Computed values

With DFT (r2SCAN), we obtain for TiCoZn (space group Cmcm) a formation energy from the elements of -0.3 eV/atom.
Calculations on AgHg2InTe3Se (space group Cm) with DFT-PBEsol yield a formation energy from the elements of -0.2 eV/atom.